Cs₃Rh₂O₆ [R-3, #148]
functional: r²SCAN
mean-field transition temperature TMF: 796 K

ZrCo₄Al [F-43m, #216]
functional: r²SCAN
mean-field transition temperature TMF: 1150 K
Curie-Weiss temperature θCW: 1150 K

CsCr3Se3 [P63/m]
functional: r²SCAN
mean-field transition temperature TMF: 899 K
maximum magnon velocity: 67 km s⁻¹

V6FeCo [P4/mmm]
functional: r²SCAN
mean-field transition temperature TMF: 707 K

Co3PaO6 [P-1]
functional: r²SCAN
mean-field transition temperature TMF: 263 K
Curie-Weiss temperature θCW: -29 K

Sr₂Sc₂Bi₂S [I4/mmm, #139]
functional: r²SCAN
mean-field transition temperature TMF: 198 K
Curie-Weiss temperature θCW: 198 K
spin-wave stiffness constant D: 642 meV Å²
exchange stiffness parameter: 1.7 pJ/m

Mg₁₄ZnMnO₁₆ [P4/mmm, #123]
functional: r²SCAN
mean-field transition temperature TMF: 147 K
Curie-Weiss temperature θCW: -145 K
bandwidth of the spin-wave dispersion: 15 meV
maximum magnon velocity: 9.9 km s⁻¹

La₃MnGaSe₇ [P6₃, #173]
functional: r²SCAN
mean-field transition temperature TMF: 292 K
Curie-Weiss temperature θCW: -300 K
bandwidth of the spin-wave dispersion: 30 meV
maximum magnon velocity: 15 km s⁻¹

SrBiMn₂O₆ [I4mm, #107]
functional: r²SCAN
mean-field transition temperature TMF: 506 K
Curie-Weiss temperature θCW: 506 K
bandwidth of the spin-wave dispersion: 123 meV
spin-wave stiffness constant D: 384 meV Å²
exchange stiffness parameter: 9.2 pJ/m

Ti₂AuAl [P4/mmm, #123]
functional: r²SCAN
mean-field transition temperature TMF: 267 K
Curie-Weiss temperature θCW: 243 K